monoclinic hafnium oxide, defect pair of a Sn dopant on a Hf site and a Lu dopant on a Hf site, charge 0, spin 1/2, about C1 symmetry, nucleus: Hf with 7 O at 2.03 to 2.21 Å, 2.21 Å from the atom with the most spin
functional: HSE
remark: the isotropic part lacks core polarization
isotropic component of the ¹⁷⁷Hf hyperfine tensor: -9.87 MHz
¹⁷⁷Hf dipolar HFC A_dip (A∥ = A_iso + 2A_dip): -0.48 MHz